1. gas-phase protonolysis TS for TiCl4 + HI → TiCl3I + HCl, singlet path: ωB97X-D3(BJ) absolute frequency of the imaginary mode 567 cm^-1, Hirshfeld charge of the first reactant fragment -0.04 e
2. TS of the ligand exchange ZrCl4(g) + Si2H6(g) → ZrHCl3(g) + SiH3SiH2Cl(g), singlet path: ωB97X-D3(BJ) absolute frequency of the imaginary mode 210 cm^-1, d(Zr–Si) of the shorter extra bond linking the two reactants 3.18 Å, Mayer BO (Zr-Si, shorter additional reactant–reactant bond) 0.21, length of the longer additional bond between the reactants (Zr-Si) 3.34 Å, Mayer BO (Zr-Si, longer additional reactant–reactant bond) 0.12, additional inter-reactant Zr–H bond distance 2.37 Å
3. transition structure for forming SiH2I and SiH3I from SiH2I2 and SiH3 by gas-phase abstraction, doublet path: ωB97X-D3(BJ) absolute frequency of the imaginary mode 119 cm^-1, Si···Si separation in the additional bonding interaction between the two reactants 2.49 Å, MBO(Si–Si) for the extra bond between the two reactants 0.62, Hirshfeld charge of the first reactant fragment -0.04 e, spin density summed over the first reactant's atoms 0.77
4. the transition state of the gas-phase ligand exchange WF6 + Zn(C2H5)2 → W(C2H5)F5 + Zn(C2H5)F, singlet path: ωB97X-D3(BJ) absolute frequency of the imaginary mode 103 cm^-1, Hirshfeld charge of the first reactant fragment -0.08 e
5. the transition state of the gas-phase reaction CoCp(CO) + C6H5OH → CoH(OC6H5)Cp(CO), triplet path; second reactant: a molecular model of a phenolic hydroxyl; surface modeled: an oxidised carbon mask, or a resist: ωB97X-D3(BJ) absolute frequency of the imaginary mode 926 cm^-1, Hirshfeld charge of the first reactant fragment 0.21 e, spin density summed over the first reactant's atoms 1.98
6. gas-phase protonolysis TS for SiHCl3 + HCOOH → SiHCl2OCHO + HCl, singlet path: ωB97X-D3(BJ) absolute frequency of the imaginary mode 99 cm^-1, Hirshfeld charge of the first reactant fragment -0.26 e
7. transition state of the gas-phase reaction MoOCl4 + Si(OH)(CH3)(OSiH3)2 → Mo(OSi(CH3)(OSiH3)2)(OH)Cl4, singlet path; second reactant: a molecular model of a silanol beside a methyl; surface modeled: a low-k organosilicate: ωB97X-V absolute frequency of the imaginary mode 1148 cm^-1, Hirshfeld charge of the first reactant fragment 0.09 e
8. the transition state of the gas-phase protolysis TaI5 + CH3OH → Ta(CH3O)I4 + HI, singlet path: ωB97X-D3(BJ) absolute frequency of the imaginary mode 896 cm^-1, Hirshfeld charge of the first reactant fragment -0.03 e